Calculated properties

We ran PBEsol+SOC on ordered Sn<sub>0.3</sub>Ge<sub>0.3</sub>Si<sub>0.4</sub> (Imm2, no. 44) (uniaxial [010] strain of +1.5%) and found that its mean atomic volume is 25.1 A^3/atom.